DFT results

ordered LaZr0.5Ti0.5O2N in Pc by TASK → theoretical TASK band gap indirectness (E_dir − E_g) 0.05 eV
InSiPS in R3m by TASK → theoretical TASK band gap indirectness (E_dir − E_g) 1.16 eV
Na6BaSn2O6 in R-3 by TASK → theoretical TASK band gap indirectness (E_dir − E_g) 0.00 eV
TiSnO4 in I41md by TASK → theoretical TASK band gap indirectness (E_dir − E_g) 0.00 eV